L10 PdPt by r²SCAN → absolute local spin moment on Pd including SOC 0.00 μB, absolute local spin moment on Pt including SOC 0.00 μB, total ms (with SOC) 0.00 μB per formula unit
MnAu14Al (P4/mmm) by r²SCAN → absolute local spin moment on Mn including SOC 4.35 μB
TaMnRuGa (F-43m) by r²SCAN → absolute local spin moment on Mn including SOC 3.29 μB
WMnIr2 (P4/mmm) by r²SCAN → absolute local spin moment on W including SOC 0.57 μB, absolute local spin moment on Mn including SOC 2.73 μB, absolute local spin moment on Ir including SOC 0.17 μB, total ms (with SOC) 1.62 μB per formula unit
Cs2Pa2USe6 (C2/m) by r2SCAN+rVV10 → absolute local spin moment on Pa including SOC 1.12 μB, absolute local spin moment on U including SOC 2.49 μB, total ms (with SOC) 5.74 μB per formula unit
Ce3PuO4Cl4 (P4mm) by r2SCAN+U → absolute local spin moment on Ce including SOC 0.93 μB, absolute local spin moment on Pu including SOC 4.23 μB, total ms (with SOC) 7.82 μB per formula unit
Rb2Cu3HgF12 (C2/m) by r²SCAN → absolute local spin moment on Cu including SOC 1.04 μB, total ms (with SOC) 1.50 μB per formula unit
NbMnSn4 (P6_222) by r²SCAN → absolute local spin moment on Mn including SOC 3.74 μB, total ms (with SOC) 3.42 μB per formula unit
V2FePt9 (P4/mmm) by r²SCAN → absolute local spin moment on V including SOC 1.50 μB, absolute local spin moment on Fe including SOC 3.60 μB
Tl4VSe4 (I-42m) by r2SCAN+rVV10 → absolute local spin moment on V including SOC 1.21 μB, total ms (with SOC) 1.00 μB per formula unit
Pu3TeCl7 (P3m1) by r2SCAN+rVV10 → absolute local spin moment on Pu including SOC 4.57 μB, total ms (with SOC) 14.58 μB per formula unit
Na3ThTi2Te6 (C2/m) by r2SCAN+rVV10 → absolute local spin moment on Ti including SOC 1.25 μB, total ms (with SOC) 3.00 μB per formula unit